DFT results

## orthorhombic Sr4BiAsN (No. 63)
r2SCAN+rVV10 results
nearest neighbours (Sr–N): 2.50 Å
nearest neighbours (Sr–As): 3.25 Å
nearest neighbours (Sr–Bi): 3.30 Å

## monoclinic C3H4BrCdN3S (No. 14)
r2SCAN+rVV10 results
energy of formation: -0.2 eV per atom

## tetragonal SrCu2Al2 (No. 139)
r2SCAN results
states at the Fermi level per eV per atom of its element (Sr 4d): 0.60
states at the Fermi level per eV per atom of its element (Cu 3d): 0.11
states at the Fermi level per eV per atom of its element (Al 3p): 0.58

## monoclinic Rb2Nb2P2S11 (No. 11)
r2SCAN+rVV10 shifted to the HSE06 gap results
refractive index at long wavelengths: 2.30
electronic permittivity: 5.31
refractive index at 589 nm: 2.45
birefringence at long wavelengths: 0.159
birefringence at 589 nm: 0.198
onset of direct absorption at 1 per μm: 2.77 eV

## orthorhombic Ca3Zn3Al (No. 63)
r2SCAN results
states at the Fermi level: 0.52 per eV per atom

## Ti3ZnCN (P-3m1)
r2SCAN results
volume: 12 Å³ per atom

## orthorhombic Y2NiSe (No. 63)
r2SCAN results
field gradient Vzz (Ni): 2.70 ×10²¹ V/m²
field gradient's asymmetry (Ni): 0.63
quadrupole coupling size (Ni): 10.6 MHz
highest NQR line (Ni): 5.64 MHz
field gradient Vzz (Se): 1.55 ×10²¹ V/m²
field gradient's asymmetry (Se): 0.24

## Na2AgPaS4 (P2/m)
r2SCAN results
volume: 22 Å³ per atom